DFT results

PBEsol run on PbHg3S4 (I-42m) (remark: without LO-TO splitting) finished: top optical phonon = 271 cm-1
PET-OMAD-S (machine-learned potential) run on L12 AgCu₃ (Pm3̄m), on the lattice of PdCu3 (remark: without LO-TO splitting) finished: top optical phonon = 252 cm-1